Calculated properties

With transition-state theory on optB88-vdW//r²SCAN+rVV10 (no better than guessing on published processes), we obtain for the initial uptake of tetrakis(ethylmethylamido)hafnium after the inhibitor acetylacetone (enol) (100 Pa; a full layer wherever it stays) on bare W(110) versus amorphous Si3N4 with 4.3 NH2 and 4.3 NH per nm² (precursor at 10 Pa) (remark: r2SCAN+rVV10 missed its lab check on sticking probabilities; first steps on ideal surfaces, not a film's selectivity; one patch of a glass that a learned potential made; the limits are for a further step that takes 1 s or no time; the slab has a lower form; this approach missed its lab check on selectivity) a lower bound on log10(r_uptake on W(110) / r_uptake on Si3N4) at 150 °C of 42.3, a lower bound on log10(r_uptake on W(110) / r_uptake on Si3N4) at 250 °C of 33.8, a lower bound on log10(r_uptake on W(110) / r_uptake on Si3N4) at 350 °C of 28.0, a log10(uptake rate on W(110) / uptake rate on Si3N4) at 150 °C, upper limit of 65.8, a log10(uptake rate on W(110) / uptake rate on Si3N4) at 250 °C, upper limit of 52.8 and a log10(uptake rate on W(110) / uptake rate on Si3N4) at 350 °C, upper limit of 44.0.